Computed values

LiAlTe2 in I-42d was studied in HSE06 with spin-orbit coupling, where its calculated band gap equals 2.88 eV.